Computed values

| formula | symmetry | system | method | remark | mean density of states in a window of roughly ±0.2 eV centred on EF [states/eV per atom] |
|---|---|---|---|---|---|
| Al2Fe2La2C | C2/m, no. 12 | - | HISS+SOC | - | 0.306 |
| AlAuNiHf | P-3m1, no. 164 | (10-10) facet, 3.7 Å thick film | HSE06 | - | 0.523 |
| In3HfSc2 | P4/mmm, no. 123 | (110) facet, 6.7 Å thick film | HSE06 | - | 0.635 |
| Ga2Ba3 | C2/c, no. 15 | (110) facet, 12.3 Å thick film | r2SCAN | - | 0.800 |
| SnAsTe3 | P2_1/m, no. 11 | - | r2SCAN-L | - | 0.436 |
| ZrPd2Zn2 | - | (100) film, about 11 Å thick (on the ordered crystal's own axes), with Au for the outermost Pd | r2SCAN | - | 0.649 |
| CuAuYMg | - | thin film exposing the (110) face, roughly 7 Å in thickness, outermost Au sites occupied by Ag | PBEsol | doubtful | 0.551 |
| LaBaTe2 | R-3m, no. 166 | (10-10) facet, 8.0 Å thick film | mTASK | - | 0.534 |
| Zr3Mg | R-3m, no. 166 | (10-10) facet, 9.1 Å thick film | PBEsol | - | 1.215 |
| Nb2Ti4CN5 | C2/m, no. 12 | (100) facet, 13.6 Å thick film | PBEsol | - | 0.420 |
| SrCu2Si2 | I4/mmm | (100) surface, 6.2 Å film | r2SCAN+D3(BJ)-ATM+SOC | doubtful | 0.428 |
| Al2CuAg2 | Imm2, no. 44 | (010) facet, 5.6 Å thick film | SCAN+rVV10 | - | 0.423 |